BaPb3Mg2F12 (Amm2)
functional: GGA-PBEsol
mean atomic volume: 13.8 Å³ per atom

Sr2Rh(311) surface (Fm-3m), 10.9 Å thin film
functional: HSE
remark: doubtful: the cells may differ in a second way, such as a distortion that only some of them made, so their differences needn't come from the stated change
work function φ: 2.47 eV

RaMn2O3 (C2/m)
functional: GGA-PBEsol
maximum spin magnetic moment on a single atom: 3.850 Bohr magnetons

Hf4CN(100) surface (I41md), 7.5 Å thin film
functional: GGA-PBEsol
theoretical band gap: 0.00 eV

RhPt4Al5 (P4/m)
functional: GGA-PBEsol
average DOS within approximately ±0.2 eV of the Fermi level: 0.351 states/eV per atom

Pb7SnS6Se2 (P-1), neutral O at an interstitial site, 32-atom host supercell, chemical potentials taken from the elemental phases
functional: BLYP
remark: doubtful: it includes the strain energy of another functional's geometry
ΔE_f: 0.07 eV

Mg2SnSiAs4 (I-4)
functional: r²SCAN
harmonic average of the effective mass of holes over crystal directions: 0.298 m_e
Hill-averaged shear modulus G_H: 28.63 GPa
isotropic Young's modulus in the Voigt–Reuss–Hill (VRH) scheme: 74.02 GPa
ΔE_mix vs. I-42d MgSiAs2 and I-42d MgSnAs2: 3.165 meV/atom
Hill-averaged Poisson ratio: 0.293
isotropic aggregate V_P: 4.919 km/s

In3GaSe2S2 (P3m1), Zn substituting for In (site 4 of 6), 1 in 18
functional: HSE06+D3(BJ)
theoretical widest band gap in the vicinity of the Fermi level: 0.907 eV
theoretical E_LUMO − E_HOMO: 0.093 eV
net spin magnetization integrated over the cell: 1 Bohr magnetons
maximum spin magnetic moment on a single atom: 0.146 Bohr magnetons

MnCu2O5 (C2/m)
functional: HSE
average DOS within approximately ±0.4 eV of the Fermi level: 0.239 states/eV per atom

YScIn2N4(100) surface (I-4m2), 7.1 Å thin film
functional: r²SCAN
mean nearest-neighbour distance: 2.261 Å
separation of the film's two opposite outermost atomic planes: 4.779 Å
smallest interatomic separation: 2.190 Å

TiMo2Al2 (P4/mbm)
functional: rev-vdW-DF2
average DOS within approximately ±0.2 eV of the Fermi level: 0.378 states/eV per atom

BaAl2S2Se2 (Cccm)
functional: WC
theoretical band gap: 3.49 eV

Pb3Sn2STe4 (R3m)
functional: vdW-DF2
theoretical band gap: 0.61 eV

PtAg2 (P2/m)
functional: HISS
theoretical band gap: 0.00 eV

cinnabar mercury(II) telluride, substitutional Na on the Hg site, sublattice concentration 1/12
functional: HSE
theoretical widest band gap in the vicinity of the Fermi level: 0.960 eV
theoretical E_LUMO − E_HOMO: 0.000 eV
measured: undoped HgTe (phase not stated): band gap 0.0 eV (zero-gap material)

ZrMoSi (Pnma)
functional: vdW-DF
average DOS within approximately ±0.4 eV of the Fermi level: 0.484 states/eV per atom